{"compound": "V6FeRu", "space_group": "Pm-3, no. 200", "method": "r2SCAN + spin-orbit coupling", "Fe orbital moment for magnetization along the a axis [μ_B]": 0.031}